DFT results

Task: estimate the DFT-r2SCAN result for MnPd5Zn4 [P4/mmm, #123].
Answer: electrons per atom (filled shells, Mn 3d) 5.4, band centre from the Fermi level (filled shells, Mn 3d) -3.52 eV, electrons per atom (filled shells, Pd 4d) 9.5, band centre from the Fermi level (filled shells, Pd 4d) -3.35 eV, electrons per atom (filled shells, Zn 3d) 10 and band centre from the Fermi level (filled shells, Zn 3d) -7.49 eV

Q: What does DFT-HSE06 give for Ca2Pt8Si [Amm2, #38]?
A: The calculated band gap is 0.00 eV.

Q: What does DFT-r2SCAN give for KEu2F8 [C2/m, #12]?
A: The field gradient Vzz (K) is -0.47 ×10²¹ V/m², the field gradient's asymmetry (K) is 0.55, the quadrupole coupling size (K) is 0.682 MHz and the highest NQR line (K) is 0.358 MHz.

Task: estimate the DFT-r2SCAN result for MoNi9Ge2 [P4/mmm].
Answer: interband ε2 (0.5 eV) 49, interband ε2 (0.75 eV) 59, interband ε2 (1 eV) 53, interband ε2 (1.25 eV) 62, interband ε2 (1.5 eV) 51 and interband ε2 (2 eV) 29